We ran RPBE on Sr2GaSbO6 [Fm-3m] (+1% biaxial strain in the (110) plane) and found that its energy relative to the unstrained cell is 2.128 meV/atom and its mean in-plane stress, positive in tension is 2.541 GPa. When Cu2NiSn [Pmmn] is calculated with DFT-PBE, the density of states within about 0.2 eV of the Fermi level is 0.464 states/eV per atom. We ran PET-OMat-S+D3(BJ) (machine-learned potential) on BiTaBr8 [P2/m] (remark: without LO-TO splitting) and found that its highest zone-center phonon frequency is 249 cm⁻¹. In the lab, AlTaO4 (alumotantite, Pbcn) at ambient pressure shows a density of 7.47 g/cm³. We ran DFT-PBEsol on AlTaO4 (aluminum tantalate) [P2/c] (3 GPa) and found that its density is 7.580 g/cm³, its mean distance to the nearest neighbour is 1.892 Å and its shortest distance from Al to another atom is 1.882 Å. When HgMnSeTe [P3m1] is calculated with PW91+U (remark: without LO-TO splitting), the highest zone-center phonon frequency is 177 cm⁻¹. We ran DFT-PBEsol on In2GaAl3N6 [Cm] (-0.75% (001) biaxial strain) and found that its volume is 12 Å³ per atom. We ran DFT-PBE on GaAlN2 [P3m1] (+2% (0001) biaxial strain) and found that its static dielectric constant is 10. We ran DFT-PBEsol on Lu2NiSiS6 [P4/mmm] (constrained to the La2NiSiS6 lattice) and found that its theoretical band gap is 0.0 eV.